Simulation summary

Crystal	Symmetry	Theory	Remark	Enthalpy of formation [eV/atom]
Sc$_{5}$Sb$_{4}$Bi	Immm	HSE06	doubtful: it includes the strain energy of another functional's geometry	-1.09